DFT results

Calculations on SbB₅N₆ (space group R32) with DFT-LDA (remark: doubtful) yield a density of states within about 0.4 eV of the Fermi energy of 0.356 states/eV per atom.
With DFT (PBEsol), we obtain for ordered MnS₀.₅Se₀.₅ (space group P3m1) (remark: not the ground state; doubtful) a density of states within about 0.2 eV of the Fermi energy of 0.435 states/eV per atom and a spin polarization near E_F of -40.40 %.
Calculations on Nb₂TiRe (space group P2/m) (-1.2% equibiaxial strain in (001)) with PET-OMAD-S (machine-learned potential) yield a lowest ω_opt(Γ) (< 0 if imaginary) of 143.3 cm-1.
Calculations on Mn6GaSn (space group P-6m2) (+1.6% uniaxial strain along [0001]) with MACE-MPA-0 (machine-learned potential) yield a total energy per atom referenced to zero strain of 1.453 meV/atom and a σ (uniaxial, tension positive) of 2.177 GPa.
With DFT (PBEsol), we obtain for BiAlS₃ (space group R3c) (pressure: 0.5 GPa) a lowest ω_opt(Γ) (< 0 if imaginary) of 63.52 cm-1 and an average electronic part of the relative permittivity of 10.80.
Calculations on Cd3SnS2Te2 (space group P4/mmm) (at 2 GPa) with r2SCAN meta-GGA yield a cell volume per atom of 24.7 Å³/atom.
Calculations on ordered HgSe₀.₅Te₀.₅ (space group P3m1) (in the Cd₂SeTe lattice) with PET-MAD-S 1.6 (machine-learned potential) (remark: without LO-TO splitting) yield a highest Γ-point phonon frequency of 167 cm-1.
With r2SCAN meta-GGA, we obtain for Sn₂Si₂SO₇ (space group Cm) a cell volume per atom of 12.8 Å³/atom.